DFT results

O6SiSnZn2 in #146 (+1% (11-20) biaxial strain) was studied in HSE06@PBE, where its calculated band-gap energy equals 3.88 eV.